Computed values

Crystal, Space group, Case, Method, Remark, Result
InGaN2, Pc, "As substituting for N (site 3 of 4), 1 in 16", MACE-MPA-0 (machine-learned potential), -, substitution energy E_sub 1.5 eV
SrFeO6I, P312, -, HSE06, not the ground state, formation energy per atom -1.4 eV/atom
KOsOCl4, -, "Ca substituting for K in a sheet, 1 in 4", PBEsol, doubtful, total magnetic moment per cell 1.651 Bohr magnetons
Al2O3, C2/c, "(010) slab, 5.7 Å film", TASK, -, ionization potential (IP) 7.3 eV